Computed values

Q: What does GGA-PBEsol give for the neutral point defect Al_Mo (next to 9 Al and 3 Pt) in Al₉PtMo₂ (space group R3, no. 146) (cell size N_atoms = 48) (remark: doubtful: the average over energy may be far from the value at the Fermi level itself, and can even change the other way)?
A: The density of states within about 0.4 eV of the Fermi level is 0.334 states/eV per atom.

Task: estimate the rSCAN result for Zr₂C (space group P-3m1, no. 164).
Answer: density of states within about 0.4 eV of the Fermi level 0.743 states/eV per atom

Task: estimate the OFR2 result for fluorite-type NiSi₂.
Answer: density of states within about 0.4 eV of the Fermi level 0.308 states/eV per atom

Task: estimate the GGA-PBEsol result for the neutral point defect V_Co (next to 2 Co, 4 Fe and 6 Pd) in Pd₃Co₃Fe₂ (space group P-4m2, no. 115) (cell size N_atoms = 32).
Answer: density of states within about 0.4 eV of the Fermi level 0.868 states/eV per atom, spin polarisation near the Fermi level -55.80 %, net spin moment of the cell 45.69 μB and largest spin moment on one atom 3.099 μB

Q: What does optB88-vdW give for the point defect Sb_Te (site 4 of 4) in Zr₃HfSe₄Te₄ (space group Cm, no. 8) (6.25% Sb-doped)?
A: The density of states within about 0.4 eV of the Fermi level is 0.263 states/eV per atom.

Q: What does r²SCAN give for CaIr2Al9 (space group P6/mmm)?
A: The density of states within about 0.4 eV of the Fermi level is 0.163 states/eV per atom.

Q: What does HSE give for Nb₄Ba₃KO₁₂ (space group P4/mmm, no. 123)?
A: The density of states within about 0.4 eV of the Fermi level is 0.195 states/eV per atom.

Task: estimate the r²SCAN result for Nb₂₅La₂C₂₇ (space group R-3m, no. 166) (large pair separation).
Answer: density of states within about 0.4 eV of the Fermi level 0.346 states/eV per atom

Q: What does r²SCAN+D3(BJ) give for the point defect O_N (next to 5 Sc and 1 Ti) in TiSc₃N₄ (space group Cmmm, no. 65) (substitution level 1/16)?
A: The density of states within about 0.4 eV of the Fermi level is 0.212 states/eV per atom.

Task: estimate the r²SCAN result for PbRh₈Ge₅Si₂ (space group P1, no. 1) (dopants on nearby sites).
Answer: density of states within about 0.4 eV of the Fermi level 0.363 states/eV per atom

Q: What does r²SCAN give for NaCl-type LaS?
A: The density of states within about 0.4 eV of the Fermi level is 0.496 states/eV per atom.

Q: What does r²SCAN+rVV10 give for N substituting for C (next to 3 Mn and 3 Ti) in MnTi3C2As2 (space group P3m1) (1 in 8)?
A: The density of states within about 0.4 eV of the Fermi level is 0.392 states/eV per atom, the spin polarisation near the Fermi level is -13.57 %, the net spin moment of the cell is 8.069 μB and the largest spin moment on one atom is 2.579 μB.

Q: What does HSE give for the point defect P_N in WCrCN (space group P3m1, no. 156) (substitution level 1/9)?
A: The density of states within about 0.4 eV of the Fermi level is 0.346 states/eV per atom.

Q: What does HSE give for the neutral point defect Inᵢ in In₈IrLa₂ (space group P4/mmm, no. 123) (cell size N_atoms = 33)?
A: The density of states within about 0.4 eV of the Fermi level is 0.316 states/eV per atom.

Task: estimate the GGA-PBEsol result for TiNbSi4 (space group C2/m).
Answer: density of states within about 0.4 eV of the Fermi level 0.413 states/eV per atom

Task: estimate the N12 result for Al₂CoFeMn₂ (space group P4mm, no. 99).
Answer: density of states within about 0.4 eV of the Fermi level 0.816 states/eV per atom, spin polarisation near the Fermi level -7.65 %, largest spin moment on one atom 2.041 μB and energy of mixing from MnFeAl and MnCoAl in the P4/nmm structure -14.26 meV/atom

Task: estimate the vdW-DF2 result for Al₈Ni₂Pt₃AgIr₂ (space group Amm2, no. 38).
Answer: density of states within about 0.4 eV of the Fermi level 0.334 states/eV per atom

Task: estimate the r²SCAN result for the point defect Sb_Sn in Bi₂SnPd₆ (space group Cm, no. 8) (substitution level 1/4).
Answer: density of states within about 0.4 eV of the Fermi level 0.371 states/eV per atom

Q: What does r²SCAN give for Fe5Al8 (space group I-43m)?
A: The density of states within about 0.4 eV of the Fermi level is 0.352 states/eV per atom, the spin polarisation near the Fermi level is -36.51 % and the largest spin moment on one atom is 2.149 μB.

Task: estimate the r²SCAN+SOC result for the point defect Pb_In in InZr₂N (space group P6₃/mmc, no. 194) (substitution level 1/8).
Answer: density of states within about 0.4 eV of the Fermi level 0.395 states/eV per atom

Q: What does HSE give for the neutral point defect Ge_Pd in PdIrGe₂ (space group Pmn2₁, no. 31) (cell size N_atoms = 32)?
A: The density of states within about 0.4 eV of the Fermi level is 0.187 states/eV per atom.

Q: What does r²SCAN+SOC give for Ti₃Ta₅C₈ (space group C222, no. 21)?
A: The density of states within about 0.4 eV of the Fermi level is 0.289 states/eV per atom.

Task: estimate the GGA-PBEsol result for BaCu2AgIn (space group I4mm).
Answer: density of states within about 0.4 eV of the Fermi level 0.470 states/eV per atom

Task: estimate the HSE result for the neutral point defect V_Ti (6-fold site) in Al₆Ti₇ (space group R-3m, no. 166) (cell size N_atoms = 52).
Answer: density of states within about 0.4 eV of the Fermi level 0.494 states/eV per atom

Task: estimate the r²SCAN result for Mn substituting for Si (10-fold site) in Ta5Si3 (space group Fmmm) (1 in 12).
Answer: density of states within about 0.4 eV of the Fermi level 0.325 states/eV per atom, spin polarisation near the Fermi level -6.93 %, net spin moment of the cell 3.815 μB and largest spin moment on one atom 3.489 μB

Task: estimate the GGA-PBEsol result for rutile VO₂.
Answer: density of states within about 0.4 eV of the Fermi level 0.540 states/eV per atom, spin polarisation near the Fermi level 70.07 % and largest spin moment on one atom 0.858 μB

Q: What does optB88-vdW give for ZnNi₂La₂ (space group C2/m, no. 12)?
A: The density of states within about 0.4 eV of the Fermi level is 0.850 states/eV per atom.

Q: What does r²SCAN give for As substituting for P in TiNi4P2 (space group P42/mnm) (1 in 8)?
A: The density of states within about 0.4 eV of the Fermi level is 0.737 states/eV per atom.

Task: estimate the GGA-PBEsol result for the point defect As_Ge in AlTi₄GeC₂ (space group P-6m2, no. 187) (substitution level 1/4).
Answer: density of states within about 0.4 eV of the Fermi level 0.404 states/eV per atom

Task: estimate the r²SCAN+SOC result for the neutral point defect Hᵢ in MoTa₂ (space group I4/mmm, no. 139) (cell size N_atoms = 27).
Answer: density of states within about 0.4 eV of the Fermi level 0.833 states/eV per atom

Q: What does r²SCAN+rVV10 give for Zr4WZn3 (space group P4/mmm)?
A: The density of states within about 0.4 eV of the Fermi level is 0.668 states/eV per atom.

Q: What does GGA-PBEsol give for Pb₂Sc (space group P2₁/m, no. 11)?
A: The density of states within about 0.4 eV of the Fermi level is 0.626 states/eV per atom, the shear modulus (Hill average) is 28.13 GPa, the Young's modulus (Hill average) is 73.19 GPa, the Poisson's ratio (Hill average) is 0.301, the longitudinal speed of sound in a polycrystal is 3.136 km/s and the transverse speed of sound in a polycrystal is 1.673 km/s.